Calculated properties

HfAsH [P6̄m2]
functional: r²SCAN+rVV10
formation energy from the elements: -1.01 eV per atom

Au₃TiTe₄ [P2/m]
functional: r²SCAN+rVV10
formation energy from the elements: -0.19 eV per atom

CaIn₂F₈ [P2₁/c]
functional: optB86b-vdW
formation energy from the elements: -2.95 eV per atom

Bi2NiO6 [P42/mnm]
functional: DFT-r2SCAN
formation energy from the elements: -0.98 eV per atom

KGaTe [Imma]
functional: DFT-r2SCAN
formation energy from the elements: -0.71 eV per atom

V₃Sn [Pm3̄n]
functional: DFT-r2SCAN
formation energy from the elements: -0.15 eV per atom
lab value: formation enthalpy = -66.9 kJ/mol, or -0.173 eV/atom (cubic, 298 K)

SrPd₃Tl₂ [P6/mmm]
functional: DFT-r2SCAN
formation energy from the elements: -0.46 eV per atom

PuNi3-type ThFe₃
functional: DFT-r2SCAN
formation energy from the elements: 0.06 eV per atom

Mg₃Al₂N₄ [C2/c]
functional: DFT-r2SCAN
formation energy from the elements: -1.14 eV per atom

V6AuGa [Pm-3]
functional: DFT-r2SCAN
formation energy from the elements: -0.18 eV per atom

InS [Fm-3m]
functional: r²SCAN+rVV10
formation energy from the elements: -0.56 eV per atom
lab value: InS (Pnnm): formation enthalpy = -133.9 kJ/mol (298 K)

Ba₃In₂O₆ [I4/mmm]
functional: DFT-r2SCAN
formation energy from the elements: -2.42 eV per atom